Simulation summary

Task: estimate the r2SCAN+rVV10 result for the etch step (*Si)2(*SiH)Si(OH) + H2O(g) + NH3(g) → (*Si)(*SiH)Si(OH)2 + *SiH + NH3(g) (H2O breaking the Si-Si back bond, with NH3 as the proton's relay) on Si(100)-(2×1), with one H on each dimer atom (1.18 nm² cell) (remark: not checked against measurements).
Answer: co-adsorption energy of the two reactant molecules (negative if bound) -1.10 eV, net energy change from isolated reactants to isolated products -0.43 eV, reaction energy before product desorption (relative to isolated reactants) -0.99 eV and energy required to desorb the volatile reaction product 0.56 eV

Q: What does RPBE//r2SCAN+rVV10 give for the etch step (*O)3SiF + HF(g) + HF(g) → (*O)2SiF2 + *OH + HF(g) (HF breaking the Si-O back bond, with a second HF as the proton's relay) on SiO2 (amorphous, free surface OH: 1.4 nm⁻²) (site: Si, initial bonds: F 1.58 Å, O 1.63 Å, O 1.63 Å, O 1.65 Å, bond broken: 1.65 Å, cell area: 1.45 nm²) (remark: not checked against measurements; a lower adsorbed state, with the proton already passed, may exist; one patch of a glass that a learned potential made; one site of one small amorphous model; the surface is metastable, as it has a lower form)?
A: The co-adsorption energy of the two reactant molecules (negative if bound) is 0.09 eV.

Q: What does HSE06-D3(BJ)//r2SCAN+rVV10 give for the etch step (*Ge)(*GeH)(*Si)SiF + HF(g) + H2O(g) → (*Ge)(*Si)SiF2 + *GeH2 + H2O(g) (HF breaking the Si-Ge dimer bond, with H2O as the proton's relay) on H-terminated Si0.5Ge0.5(100)-(2×1) surface with one H per dimer atom (Si site with initial d(Si–F) = 1.61 Å, d(Si–Si) = 2.36 Å, d(Si–Ge) = 2.39, 2.45 Å, 1.22 nm² supercell) (remark: not checked against measurements; one random arrangement of the alloy)?
A: The co-adsorption energy of both molecules before reaction (negative if bound) is -0.79 eV, the energy of reaction between the separated reactants and the separated products is -1.34 eV, the ΔE from separated reactants to adsorbed products, prior to desorption is -1.53 eV and the desorption energy of the gaseous reaction product is 0.19 eV.

Q: What does rev-vdW-DF2//r2SCAN+rVV10 give for the etch step (*Ge)2(*GeH)GeH + HF(g) + NH3(g) → (*Ge)2(*GeH)GeF + H2(g) + NH3(g) (HF replacing H, with NH3 as the proton's relay) on Ge(100)-(2×1), with one H on each dimer atom (1.28 nm² cell) (remark: not checked against measurements)?
A: The co-adsorption energy of the two reactant molecules (negative if bound) is -0.95 eV, the net energy change from isolated reactants to isolated products is -0.40 eV, the reaction energy before product desorption (relative to isolated reactants) is -0.85 eV and the total desorption energy of the two gaseous products is 0.46 eV.

Task: estimate the ωB97M-V//r2SCAN+rVV10 result for the etch step (*N)2(*NH)SiH + HF(g) + H2O(g) → (*N)2(*NH)SiF + H2(g) + H2O(g) (HF replacing H, with H2O as the proton's relay) on β-Si3N4(0001) with 6.0 Si-H and 6.0 NH per nm² (lateral cell area of 1.50 nm²) (remark: not checked against measurements).
Answer: co-adsorption energy of both molecules before reaction (negative if bound) -0.92 eV, energy of reaction between the separated reactants and the separated products -1.55 eV, ΔE from separated reactants to adsorbed products, prior to desorption -1.94 eV and total desorption energy of both gaseous products 0.38 eV

Q: What does HSE06-D3(BJ)//r2SCAN+rVV10 give for the etch step *Hf + *OH + HCl(g) + H2O(g) → *Hf-Cl + H2O(g) + H2O(g) (HCl turning OH into H2O, with H2O as the proton's relay) on a-HfO2 surface, OH coverage 6.7 nm⁻² (lateral cell area of 1.19 nm²) (remark: not checked against measurements; one patch of a glass that a learned potential made)?
A: The co-adsorption energy of both molecules before reaction (negative if bound) is -1.17 eV, the energy of reaction between the separated reactants and the separated products is -0.70 eV, the reaction energy ΔE = E(separated products) − E(separated reactants), best site found is -0.80 eV, the ΔE from separated reactants to adsorbed products, prior to desorption is -1.86 eV and the total desorption energy of both gaseous products is 1.17 eV.